Computed values

DFT (r2SCAN) predicts that Mg₈Ag₂Sn (space group C2/m) has a states at Fermi level with spin-orbit coupling of 0.33 per eV per atom.
DFT (r2SCAN) predicts that La₂Cu₄Al₃Sn (space group P4̄m2) has a states at Fermi level with spin-orbit coupling of 0.55 per eV per atom.
DFT (r2SCAN) predicts that AuAlSn (space group C2/m) has a states at Fermi level with spin-orbit coupling of 0.29 per eV per atom.
r2SCAN+rVV10 gives Ba₂AuZrS₅ (space group Cmc2₁) a states at Fermi level with spin-orbit coupling of 0.16 per eV per atom.